First-principles data

Compound; Symmetry; Method; Result
Ba2CuZrSe5; Cmc2_1; r2SCAN+rVV10; energy of formation -1.6 eV per atom
CsCaMnBr5; C2/c; r2SCAN+U+rVV10; largest spin moment within a sphere 4.44 μB